Simulation summary

amorphous SiO2 surface model (OH coverage = 4.1 nm⁻²), band of the rock of CH3 bonded to Si (mixed with the antisymmetric Si-C stretch of CH3 bonded to Si; the 3rd highest in wavenumber of 3 such; one mode per cell) at the reacting site after the step O-H* + SiMe3(NMe2) → O-SiMe2(NMe2)* + CH4, 1.5 nm² supercell by r2SCAN+rVV10 (remark: one small patch, and a learned potential made the glass; noisy force constants; the product may have lower forms) => participation of the named motion in the band 53 %